DFT results

[r2SCAN meta-GGA] a-InGaZnO₄ (cooling rate 3 K/ps), In atom (bonded to 5 O; 3.97 Å from the defect) at an O vacancy (charge +2; the missing O was bonded to 1 In, 1 Ga and 1 Zn; nearest metals Ga at 2.2 Å, In at 2.3 Å, Zn at 2.3 Å, Zn at 2.7 Å and Zn at 3.2 Å) (remark: not checked against measurements; a learned potential made the glass; without the cell's charged background, about 0.2 eV higher per unit of positive charge; with the core hole its sign may differ): In 1s binding energy shift in the initial-state approximation, relative to the In mean in the pristine film = 0.17 eV, initial-state chemical shift of the In 1s XPS binding energy from the same atom's defect-free value = 0.10 eV
[RPBE] Ir (Fm-3m, #225), fully relaxed (111)[-1-12] shear deformation (remark: past the first instability in r2SCAN): τ_true at shear strain γ = 17.5% = 26.8 GPa, τ_true at shear strain γ = 19% = 26.8 GPa, τ_true at shear strain γ = 21% = 26.6 GPa, τ_true at shear strain γ = 24.5% = 25.0 GPa
[HSE06 ΔSCF on r2SCAN+rVV10 geometries] low-cristobalite SiO₂ (101) facet terminated by single silanols at 4.9/nm², C atom (in C7H9O2Si; bonded to 2 C and Si) of the adsorbed product of the step O-SiPh(OMe)2* + H2O → O-SiPh(OH)(OMe)* + MeOH (earlier: SiPh(OMe)3 binds at O-H and loses OMe as MeOH), adsorption density 0.61 nm⁻² (remark: not checked against measurements; the product may have lower forms): core-level C 1s binding-energy shift (relative to C bonded to 2 C and Si in gaseous SiPh(OMe)3) = 0.12 eV
[DFT (PBEsol)] NbS (P-6m2, #187), r2SCAN-relaxed structure: resistivity–mean free path product for transport along a, constant-λ approximation = 9.53 ×10⁻¹⁶ Ω m², (ρ₀λ)_c, constant mean free path = 6.18 ×10⁻¹⁶ Ω m², ρ·λ (constant-MFP model, with ρ taken as 3/Tr σ) = 8.07 ×10⁻¹⁶ Ω m²
[transition-state theory on optB88-vdW//r2SCAN+rVV10] a-HfO₂ slab with 6.7 surface OH per nm², reaction C4H10O3P* + H2 → BuPO3H2 + H* at a full inhibitor layer of butylphosphonic acid (bound by BuPO3H2 + OH* → PC4H10O3* + H2O; 3.3 per nm²), 1.19 nm² surface unit cell, gas-phase pressure of 10 Pa (remark: r2SCAN+rVV10 missed its lab check on layers' densities and losses; one patch of a glass that a learned potential made; the loss may only thin the layer): log10 of the net rate per site in s⁻¹ at 150 °C, ignoring competing reactions = -35.1, log10 of the net rate per site in s⁻¹ at 250 °C, ignoring competing reactions = -26.3, log10 of the net rate per site in s⁻¹ at 350 °C, ignoring competing reactions = -20.4, log10 of the net rate per site in s⁻¹ at 450 °C, ignoring competing reactions = -16.2
[RPBE//rev-vdW-DF2] surface reaction CH₃C(C)CHC(C)CH₃(ads) + O(ads) → CH₃C(C)CHC(C)CH₂(ads) + OH(ads) on Ru(0001) (remark: not checked against measurements): Δ_rE for separately adsorbed species = 1.00 eV
[r2SCAN ΔSCF on r2SCAN+rVV10 geometries] uncovered (111) face of copper, O atom (bonded to 3 Cu of the surface) of reacted HO2 (split into OH (on Cu) and O (on Cu)), adsorption density 1.14 nm⁻² (remark: not checked against measurements; other products may be lower): O 1s CLS relative to O coordinated to 2 H in an isolated H₂O molecule, with the pre-adsorption surface work function added = -6.40 eV, initial-state O 1s binding energy shift (vs. O bound to 2 H in gaseous H₂O, work function of the adsorbate-free surface added) = 0.13 eV, screening contribution ΔE_scr to the O 1s XPS shift from O with 2 H nearest neighbours in H₂O vapour, after adding the surface's pre-adsorption work function = -6.53 eV
[optB88-vdW//r2SCAN+rVV10] hydroxylated m-ZrO₂(-111) with 4.5 bridging OH/nm², reaction O-H* + MoCl5 → O-MoCl4* + HCl at a full inhibitor layer of aniline (bound by aniline + OH* → C6H6N* + H2O; 2.3 per nm²), less one molecule per cell,, simulation cell cross-section 1.33 nm² (remark: not checked against measurements): reaction energy from the separated reactants to the adsorbed products = -2.79 eV, reaction energy between isolated reactants and isolated products = -2.22 eV
[HISS] an O vacancy with added S near the interface of amorphous Al2O3 on amorphous InGaZnO4, 1.5 Å into the amorphous InGaZnO4 from interface 1 (remark: one site in one model; shallow levels aren't counted): lowest-formation-energy charge state with the Fermi level at the valence band edge of amorphous InGaZnO₄ = 2 e, equilibrium defect charge in the n-type limit, E_F = E_C of amorphous InGaZnO₄ = 0.00 e
[scalar-relativistic LDA] Ga + Se system (two neutral atoms in free space), lowest state found, impact parameter b = 0, vs. E_cm (remark: not checked against measurements): classical turning point at 1 eV = 1.644 Å, classical turning point at 3 eV = 1.585 Å, classical turning point at 10 eV = 1.452 Å, classical turning point at 30 eV = 1.260 Å, classical turning point at 100 eV = 1.011 Å, classical turning point at 300 eV = 0.801 Å
[r2SCAN+rVV10 on rev-vdW-DF2 geometries] clean Mo(110) single-crystal surface, ordered monolayer of the sulfonic acid C8H18O3S (R-SO3H → RSO3* + ½ H2, R = octyl), 3.58 × 10¹⁴ molecules/cm², 1 per cell (remark: not checked against measurements): energy change per molecule on reaction of the gas with the uncoated surface (negative if energy is released) = -3.25 eV, WF of the uncoated surface = 4.76 eV
[r2SCAN meta-GGA] Pca2₁ Hf₀.₅Zr₀.₅O₂ with 6.25% Ge on the cation sites, (001) film, -2% biaxial strain, one Hf₁₅Zr₁₅Ge₂O₆₄ SQS (remark: not checked against measurements): lattice constant a = 5.196 Å, b-axis length = 4.928 Å, lattice constant c = 5.126 Å
[PBEsol ΔSCF on HSE06 geometries] SiO₂ on polar-face GaN, O atom (bonded to 1 Si at 1.58 Å and 1 Ga at 1.81 Å with an angle of 133°; 2.9 Å from the defect's centre; 3.2 Å into the amorphous SiO2 from the interface at the N face (000-1) of GaN) at interstitial H (charge -1; 4.0 Å into the amorphous SiO2 from the interface at the N face (000-1) of GaN) in a stack (remark: atoms' shifts narrowly missed their lab check; one small model of the interface; atoms move off their sites; not converged with the cell's size): O 1s binding energy shift relative to the average inside the defect-free amorphous SiO₂ = -2.05 eV, initial-state O 1s CLS vs. the mean line of the defect-free a-SiO₂ interior = -1.42 eV
[ωB97M-V/SMD//B3LYP-D4 with no outer waters] aqueous [Zr(C3H6NO2)(OH)3(H2O)], distorted octahedral, singlet, ligand bound by 1 amine N and 1 carboxyl O; ligand, in any protonation state: L-alaninate: intrinsic atomic orbital partial charge on zirconium = 1.70 e, intrinsic atomic orbital charge on the L-alaninate ligand = -0.48 e, average IAO charge per hydroxide ligand = -0.46 e, intrinsic atomic orbital (IAO) charge of the aqua ligand = 0.16 e, intrinsic atomic orbital (IAO) charge of the most positive hydrogen = 0.436 e
[transition-state theory on optB88-vdW//r2SCAN+rVV10] amorphous TiO2 with 4.1 OH per nm², reaction [C2H3O2]* + TiCl4 → Cl* + [C2H3O2]TiCl3* at a full inhibitor layer of acetic acid (bound by AcOH + OH* → C2H3O2* + H2O; 4.1 per nm²), less one molecule per cell,, 1.46 nm² cell, gas at 10 Pa (remark: not checked against measurements; one patch of a glass that a learned potential made; the product can fall back, so it assumes a further step that takes 1 s; with estimated vibrations): log10 of the net rate per site in s⁻¹ at 150 °C, ignoring competing reactions = -3.7, log10 of the net rate per site in s⁻¹ at 250 °C, ignoring competing reactions = -5.3, log10 of the net rate per site in s⁻¹ at 350 °C, ignoring competing reactions = -6.6
[rev-vdW-DF2] SiFI₃ adsorbate on CoSi₂(111), Si-terminated: d(F–Si) in the adsorbate = 1.60 Å, d(Si–I) in the adsorbate = 2.45 Å
[transition-state theory on optB88-vdW//r2SCAN+rVV10] bare TiN(100) surface, reaction WF6 → WF5* + F* at a full inhibitor layer of acetylacetone (enol) (bound by Hacac → C5H7O2* + ½ H2; 3.4 per nm²), 1.78 nm² surface unit cell, gas-phase pressure of 10 Pa (remark: not checked against measurements; a product has no bond to the surface, and might desorb; each molecule is taken to wait as the bound ion; its electronic state is in doubt; with estimated vibrations): log10(k_rev/s⁻¹) at 400 °C = -0.6
[binary-encounter-Bethe (BEB) theory on Hartree-Fock orbitals with an ωB97M-V threshold] gaseous CHClBr2, name: dibromochloromethane (remark: not checked against measurements): peak total electron-impact ionisation cross-section = 12.7 Å², electron energy at the peak of the ionisation cross section = 67 eV
[transition-state theory on HSE06-D3(BJ)//r2SCAN+rVV10 with a ωB97M-V cluster correction] β-Si₃N₄(0001) with mixed NH₂ (6.0 per nm²) and NH (6.0 per nm²) termination, reaction N-H* + MoF6 → N-MoF5* + HF (first ligand exchange), periodic surface cell, 1.50 nm² (remark: r2SCAN+rVV10 missed its lab check on barriers; a lower path may exist): log10 of the surface reaction rate constant in s⁻¹, starting from the adsorbed state, at 400 °C = 3.6
[HSE06 at r2SCAN's lattice] 4H-SiC (P6₃mc, #186), Ge–H complex (Ge_Si–Hᵢ), 4H polytype, charge +1, Cs symmetry, local vibrational mode: the 2nd highest of 2, a bend or wag of H across its bond to C: mode frequency (harmonic) = 986 cm^-1
[rev-vdW-DF2//r2SCAN+rVV10] Si(100)-2×1 covered by OH and H (one each per dimer), same-side OH arrangement along the dimer row, reaction O-H* + SiMe3(NMe2) → O-SiMe3* + HNMe2 (first ligand exchange), periodic surface cell, 1.18 nm² (remark: not checked against measurements): binding energy before reaction (negative if bound) = -0.81 eV, energy of the separated products relative to the separated reactants = -0.91 eV, product-complex energy relative to the separated reactants (products adsorbed, not yet desorbed) = -1.21 eV, product desorption energy = 0.30 eV
[RPBE//rev-vdW-DF2] the reaction SiH2Br2* → SiH2Br* + Br* on W(110) (remark: it probably has a faster way to split; further bonds break past the saddle): forward activation barrier from the adsorbed reactant = 0.27 eV, apparent activation energy relative to the gas-phase reactant = -1.56 eV
[LAK] C49 ZrSi₂, r2SCAN-relaxed structure, c < a < b: Sharvin conductance per unit area through the (111) plane = 0.340 ×10¹⁵ S/m²
[HSE06+rVV10 on r2SCAN+rVV10 geometries] single Sn atom on free-standing graphene with a double vacancy in its 555-777 reconstruction (remark: not checked against measurements): out-of-plane migration barrier through the layer from the landing site = 7.62 eV
[r2SCAN+rVV10] iPrOH adsorbed on bare β-Ga2O3(010), intact molecule, surface coverage 0.73 nm^-2 (remark: the surface is metastable, as it has a lower form): E_ads (negative for stable adsorption) = -2.12 eV
[rev-vdW-DF2] TiSi (Pnma), (101) surface, outer planes as cut: TiSi/Ti/Ti/TiSi at depths of 0.0/1.0/1.4/2.4 Å, axes: 6.5 × 3.6 × 5.0 Å (remark: not checked against measurements): surface energy (at mid-range chemical potentials) = 2.99 J m-2, surface energy (Si-poor limit) = 2.87 J m-2, surface energy (Si-rich limit) = 3.11 J m-2
[DFT (PBEsol)] wurtzite-structure AlN with 16.7% of its cation sites occupied by Sc, (0001) film, -2% biaxial strain, one Al₄₀Sc₈N₄₈ SQS (remark: not checked against measurements): longitudinal wave velocity along the c axis at constant electric displacement = 10.01 km s⁻¹
[DFT (PBEsol)] antipolar orthorhombic (Pbca) ZrO₂ with Ge on 3.12% of cation sites and uncompensated O vacancies on 1.56% of O sites, cell and ions relaxed to zero stress, single Zr₃₁GeO₆₃ SQS cell (remark: not checked against measurements): computed bandgap (counting any defect levels) = 2.59 eV
[r2SCAN+rVV10] 5-layer stack of WSe2 in AbA BaB AcA CaC AcA stacking, site letters run upward through the stack, cations lowercase and anions uppercase (remark: not checked against measurements): change in average atomic-site electrostatic potential from layer 4 to layer 5 (numbered from the bottom up) = -7.2 mV, sheet density of electrons donated by layer 4 to layer 5 above = 0.10 ×10¹² cm⁻²